Within rev-vdW-DF2//r²SCAN+rVV10, bis(2,4-dimethylpentadienyl)ruthenium adsorbed on a full inhibitor layer of (dimethylamino)trimethylsilane (bound by SiMe3(NMe2) + H* → SiC3H9* + C2H7N; 2.8 per nm²), less one molecule per cell, on amorphous SiO2 with 4.1 OH per nm² (1.45 nm² cell) (remark: not checked against measurements; one patch of a glass that a learned potential made; the slab has a lower form) is found to have a ΔE_ads for the molecularly adsorbed state (negative = stable) of -0.68 eV.

Within rev-vdW-DF2//r²SCAN+rVV10, aniline adsorbed on β-Si3N4(0001) surface terminated with 6.0 Si-H and 6.0 NH groups per nm² (1.50 nm² of surface per supercell) (remark: not checked against measurements) is found to have a ΔE_ads for the molecularly adsorbed state (negative = stable) of -0.60 eV.